## Ia-3 Lu2O3(110) on Fm-3m Ag(110)
r2SCAN+rVV10 results
remark: an idealized interface; this method failed its lab check
relaxed-ion interfacial 1/C: 0.9 m²/F
added EOT (electronic + ionic response): 0.3 Å

## orthorhombic AlGaN₂(010) grown on bcc molybdenum(100)
r2SCAN+rVV10 results
remark: an idealized interface; this method failed its lab check
relaxed-ion interfacial 1/C: -1.7 m²/F
added EOT (electronic + ionic response): -0.6 Å

## trigonal magnesium hydroxide (0001) grown on single-layer molybdenum disulfide
r2SCAN+rVV10 results
remark: an idealized interface; this method failed its lab check
relaxed-ion interfacial 1/C: 7.5 m²/F
added EOT (electronic + ionic response): 2.6 Å

## P42/nmc ZrO2(101) on Fm-3m Pt(111)
r2SCAN+rVV10 results
remark: it rests on a soft mode; an idealized interface; this method failed its lab check
relaxed-ion interfacial 1/C: 0.4 m²/F
added EOT (electronic + ionic response): 0.1 Å

## tetragonal magnesium fluoride (100) grown on rutile iridium oxide (100)
r2SCAN+rVV10 results
remark: an idealized interface; this method failed its lab check
relaxed-ion interfacial 1/C: 2.4 m²/F
added EOT (electronic + ionic response): 0.8 Å

## monoclinic HZO(102) grown on fcc silver(111)
r2SCAN+rVV10 results
remark: an idealized interface; this method failed its lab check
relaxed-ion interfacial 1/C: 0.8 m²/F
added EOT (electronic + ionic response): 0.3 Å

## orthorhombic yttrium fluoride (111) grown on bcc niobium(110)
r2SCAN+rVV10 results
remark: an idealized interface; this method failed its lab check
relaxed-ion interfacial 1/C: -1.1 m²/F
added EOT (electronic + ionic response): -0.4 Å

## silica(101) [P4₁2₁2] grown on single-layer gallium selenide
r2SCAN+rVV10 results
remark: an idealized interface; this method failed its lab check
relaxed-ion interfacial 1/C: -3.9 m²/F
added EOT (electronic + ionic response): -1.3 Å